First-principles data

formula; system; method; remark; ⁷¹Ga C_Q [MHz]
amorphous InGaZnO4 of low density (5.53 g/cm³); Ga atom (bonded to 4 O at 1.83 to 1.93 Å), defect-free, quenched sample 3; HSE06 on r²SCAN geometries; "such values missed their lab check; a learned potential made the glass; the sign means little, as η is near 1"; -16.4